DFT results

| compound | symmetry | method | remark | electron effective mass [electron masses] |
|---|---|---|---|---|
| ordered In$_{0.2}$Al$_{0.8}$As$_{0.2}$Sb$_{0.8}$ | R3m | HSE06 | - | 0.10 |
| ordered AlP$_{0.5}$As$_{0.25}$Sb$_{0.25}$ | P3m1 | PBEsol | doubtful | 0.36 |
| ordered Na$_{2}$AgP$_{0.5}$Sb$_{0.5}$ | Amm2 | r2SCAN | doubtful | 0.31 |
| Ca$_{5}$Sr$_{3}$N$_{4}$Se | Cm | r2SCAN | - | 1.30 |
| Ba2Mg2P2O | P63/mmc | PBEsol | - | 0.34 |
| PbGe$_{4}$SiN$_{8}$ | R3m | mBJ | - | 0.35 |
| ordered Mg$_{0.2}$Zn$_{0.8}$Se$_{0.4}$Te$_{0.6}$ | R3m | PBEsol | - | 0.12 |
| RhCs$_{2}$F$_{5}$ | P4/mmm | HSE06 | doubtful | 0.73 |